First-principles data

the study of a defect (r2SCAN+rVV10, against HSE06's band edges) run on GeAs2Se4 in R-3m, Sb_Se defect finished: ΔHf of the defect at EF = E_VBM + Eg/2 in its most favorable growth limit = 0.23 eV